compound & case & theory & remark & ferroelectric switching barrier [meV per formula unit] \\
\hline
polar orthorhombic HfO2 with Ce substituting for 6.25% of the cations & uniform cation-plane-crossing switching path through Pbcm (oxygen crosses), (111) film, ε_biax = +2%, one quasirandom Hf30Ce2O64 cell & HSE06 on r²SCAN+rVV10 geometries & not checked against measurements & 206.0 \\
wurtzite-structure ZnO with 41.7% of its cation sites occupied by Be & zero external stress, single Zn28Be20O48 SQS cell, lowest-lying free (unconstrained) switching path found, 48-f.u. cell & PBEsol & not checked against measurements & 48.4 \\